DFT results

Task: estimate the DFT-PBEsol result for the band of the bend of SiH bonded to three Si (4 modes per cell) at the reacting site after the step SnH4(g) → SnH3* + H* (at two bonded surface atoms (bare Si and bare Si)) on otherwise H-passivated (110) surface of Si (in-plane cell area of 1.3 nm²) (remark: the product may have lower forms).
Answer: intensity-weighted mean harmonic frequency 591 cm-1

Q: What does r2SCAN ΔSCF on r2SCAN+rVV10 geometries give for a C atom (in C6H6N; bonded to H and 2 C; one of 5 alike) of reacted aniline (split into C7H9N (with CH3 from the slab, with no bond to the surface) and H (on O)) on α-cristobalite SiO₂(101) surface with 4.9 OCH₃ groups per nm² (adsorbate coverage of 0.61 per nm²) (remark: not checked against measurements; other products may be lower)?
A: The C 1s XPS chemical shift vs. C bonded to H and 2 C in gaseous aniline, mean of 5 such atoms is -0.83 eV, the initial-state part of the C 1s shift (relative to C bonded to H and 2 C in gaseous aniline, a mean over 5 such atoms) is -0.11 eV and the final-state (screening) part of the C 1s shift (relative to C bonded to H and 2 C in gaseous aniline, a mean over 5 such atoms) is -0.72 eV.

Q: What does r2SCAN on HSE06 geometries give for phosphorus substituting for silicon neighboring a hydrogen interstitial (P_Si–Hᵢ) in zircon-type HfSiO₄ (charge -1, spin 1/2, about C1 symmetry, nucleus: H with 1 P at 1.40 Å, part of the defect, 1.4 Å from the atom with the most spin) (remark: this charge is never the stable one)?
A: The isotropic hyperfine constant a of the ¹H nucleus is 90.6 MHz, the T(¹H) (A∥ = A_iso + 2T) is 7.08 MHz and the N↑ − N↓ in the atom's Voronoi cell is 0.079 electrons.

Q: What does r2SCAN ΔSCF give for fluorine substituting for oxygen neighboring an oxygen monovacancy (F_O–V_O) in alpha-SnO in P4/nmm (charge +1, atom: O with 4 Sn at 2.15 to 2.26 Å, 2.7 Å from the defect) (remark: such values missed their lab check)?
A: The O 1s BE shift vs. pristine crystal is 0.29 eV, the O 1s BE shift due to initial-state effects, relative to the perfect lattice is 0.41 eV and the final-state contribution to the O 1s core-level shift relative to the perfect crystal is -0.12 eV.

Q: What does r2SCAN ΔSCF on HSE06 geometries give for a Ga atom (bonded to 4 O at 1.81 to 1.96 Å; 2.9 Å from the defect's centre; 0.1 Å into the amorphous InGaZn4O7 from the interface) at an O vacancy with added F (charge +1; 0.3 Å into the amorphous Al2O3 from the interface) in a stack of a-Al₂O₃/a-InGaZn₄O₇ stack (remark: atoms' shifts narrowly missed their lab check; one small model of the interface)?
A: The Ga 2p binding energy shift with respect to the same atom without the defect is 0.46 eV.

Task: estimate the RPBE//r2SCAN+rVV10 result for the reaction PH3(g) → PH2* + H* (dissociative adsorption) at two neighbouring top atoms (bare C and bare C) on diamond (111) (H-terminated apart from the reacting site) (A = 0.88 nm² per surface cell) (remark: r2SCAN+rVV10 missed its lab check on barriers; a spin crossing wasn't calculated; a structure isn't fully relaxed; its electronic state is in doubt).
Answer: ETS relative to separated reactants 0.17 eV

Task: estimate the LAK on r2SCAN geometries result for an O atom (bonded to 1 In and 2 Ga; 3.63 Å from the defect) at interstitial H (charge +1; as a hydroxyl; nearest metals Ga at 2.4 Å, Ga at 2.7 Å, In at 2.8 Å, In at 2.8 Å and In at 2.8 Å) in amorphous In-Ga oxide (In:Ga = 1:1) (remark: such values missed their lab check; a learned potential made the glass).
Answer: electric quadrupole coupling constant C_Q of the O-17 nucleus 3.77 MHz

Q: What does DFT-PBEsol give for the band of the Al-O stretch of O bonded to Al, Ga and Zn (mixed with the skeletal bend at Ga bonded to five O; one mode per cell) at the reacting site before the step O-AlMe(OiPr)* + H2O → O-Al(OH)(OiPr)* + CH4 (earlier: AlMe2(OiPr) monomer binds at O-H and loses Me as CH4) on amorphous InGaZnO4 with 6.9 OH per nm² (1.2 nm² cell) (remark: such values missed their lab check in r2SCAN+rVV10; one small patch, and a learned potential made the glass)?
A: The wave number (harmonic) is 817 cm-1.

Q: What does HSE06 on r2SCAN geometries give for the recoil ejection of Al from the surface of amorphous Al₂O₃ with fluorine, reconstructed (outward normal kick, Al site with 3 Al-O and 1 Al-F bonds to the surface, 2.74 Å down from the uppermost atom, 1.11 nm² surface cell at 0 K) (remark: not checked against measurements; a learned potential made the glass)?
A: The ΔE for removal of neutral Al to infinity (all atoms frozen) is 16.94 eV.

Q: What does hybrid DFT (HSE06) give for arsenic substituting for nitrogen neighboring iron substituting for gallium (As_N–Fe_Ga) in wurtzite GaN in P6₃mc (charge -1, spin 2, about C1 symmetry, nucleus: Fe with 3 N at 1.98 to 2.08 Å and 1 As at 2.31 Å, part of the defect and with the most spin)?
A: The N↑ − N↓ in the atom's Voronoi cell is 3.536 electrons, the site-projected net spin of s character (PAW sphere) is 0.025 electrons, the p-orbital spin population in the atom's PAW sphere is 0.063 electrons and the d-orbital spin population in the atom's PAW sphere is 3.358 electrons.

Task: estimate the r2SCAN on r2SCAN+rVV10 geometries result for a surface Ru atom (bonded to 9 Ru, and to O of the adsorbate; 0.1 Å above the adsorbate-free surface's top heavy atom; one of 2 alike) beside intact adsorbed 2,2,6,6-tetramethyl-3,5-heptanedione (enol) on pristine ruthenium (0001) substrate (adsorbate coverage of 0.63 per nm²).
Answer: Bader atomic charge q(Ru) in the electronic ground state 0.11 e, final-state Bader charge of Ru, including the core-hole charge -0.17 e and peak-to-peak variation of the initial-state ruthenium 3d5/2 shift among like atoms 0.16 eV

Q: What does DD-PBE0 on HSE06 geometries give for niobium substituting for hafnium neighboring a fluorine interstitial (Nb_Hf–Fᵢ) in monoclinic HfO₂ (charge +1, spin 1/2, about C1 symmetry, nucleus: Hf with 7 O at 2.06 to 2.22 Å, 2.18 Å from the atom with the most spin)?
A: The N↑ − N↓ in the atom's Voronoi cell is -0.014 electrons.